{"formula": "ReBrCl3", "sg": "C2/m", "xc": "r²SCAN+rVV10", "theoretical Eg^dir [eV]": 1.33, "theoretical Eg^SOC [eV]": 1.10}
{"formula": "Li2CdGeCl6", "sg": "R3", "xc": "DFT-r2SCAN", "ΔEf [eV atom⁻¹]": -1.5}
{"formula": "Ti2Pd3Au6", "sg": "C2/m", "xc": "DFT-r2SCAN", "theoretical band gap Eg [eV]": 0.0}
{"formula": "NiZn2Al", "sg": "P63/mmc", "xc": "DFT-r2SCAN", "wavelength at the reflectance minimum [nm]": 600, "dip reflectance [%]": 45}
{"formula": "NiPd6Cu2", "sg": "Fmmm", "xc": "DFT-r2SCAN", "ρλ figure of merit along the worst transport axis [×10⁻¹⁶ Ω m²]": 12.1, "degree of spin polarization of the current [%]": 24}
{"formula": "KCu3P3O8F6", "sg": "C2/c", "xc": "DFT-r2SCAN", "me* at 6° from the (100) plane normal [m_e]": 23, "electron effective mass along b [m_e]": 44}
{"formula": "TaNb2Mn", "sg": "I4/mmm", "xc": "DFT-r2SCAN", "net spin moment [Bohr magnetons per atom]": 0.0}
{"formula": "BaRhSn", "sg": "P213", "xc": "DFT-r2SCAN", "Rh–Sn nearest-neighbor distance [Å]": 2.57, "Ba–Rh nearest-neighbor distance [Å]": 3.12}
{"formula": "CaZnCo2F8", "sg": "Cmmm", "xc": "r²SCAN+U", "zinc 3d occupation number per atom": 10, "band center ε_3d − E_VBM of occupied Zn states [eV]": -4.08, "cobalt 3d occupation number per atom": 7.1, "band center ε_3d − E_VBM of occupied Co states [eV]": -2.11, "fluorine 2p occupation number per atom": 5.8, "band center ε_2p − E_VBM of occupied F states [eV]": -3.83}
{"formula": "Ba3TlBr", "sg": "P21/m", "xc": "r²SCAN+rVV10", "hydrostatic bulk modulus [GPa]": 14.8}
{"formula": "Mg2Zr3Ag2", "sg": "Cmmm", "xc": "DFT-r2SCAN", "main component Vzz of the EFG tensor at Mg [×10²¹ V/m²]": -0.48, "asymmetry parameter η of the Mg EFG tensor": 0.43, "magnitude of e²qQ/h at the Mg site [MHz]": 2.29, "Mg NQR frequency ν_NQR (highest line) [MHz]": 0.664, "main component Vzz of the EFG tensor at Ag [×10²¹ V/m²]": 1.41, "asymmetry parameter η of the Ag EFG tensor": 0.23}
{"formula": "SrScIrO6", "sg": "P312", "xc": "DFT-r2SCAN", "ωp [eV]": 0.91, "root-mean-square Fermi velocity [×10⁵ m/s]": 0.95, "figure of merit ρ0λ [×10⁻¹⁶ Ω m²]": 62.1, "minimum plasma frequency [eV]": 0.66, "ωp,max [eV]": 1.26, "figure of merit ρλ along the optimal transport axis [×10⁻¹⁶ Ω m²]": 33.7}
{"formula": "ordered W0.875Mo0.125Se2", "sg": "P-6m2", "xc": "r²SCAN+rVV10", "elastic tensor component C11 [GPa]": 201, "elastic tensor component C12 [GPa]": 42.9, "elastic tensor component C13 [GPa]": 11.1, "elastic tensor component C33 [GPa]": 48.3, "elastic tensor component C44 [GPa]": 16.0}
{"formula": "CaIrF6", "sg": "C2/m", "xc": "DFT-r2SCAN", "Ir–F nearest-neighbor distance [Å]": 1.92, "Ca–F nearest-neighbor distance [Å]": 2.22}
{"formula": "CoS6F2", "sg": "P-1", "xc": "r²SCAN+rVV10", "bulk-to-shear modulus ratio": 1.77, "longitudinal wave velocity [km s⁻¹]": 3.75, "transverse speed of sound [km s⁻¹]": 2.13, "average sound velocity [km s⁻¹]": 2.37, "Debye characteristic temperature [K]": 269, "theoretical minimum κL [W m-1 K-1]": 0.65}
{"formula": "SrCoRhGe2", "sg": "I-4m2", "xc": "DFT-r2SCAN", "Co–Ge nearest-neighbor distance [Å]": 2.40, "Rh–Ge nearest-neighbor distance [Å]": 2.40, "Sr–Ge nearest-neighbor distance [Å]": 3.26}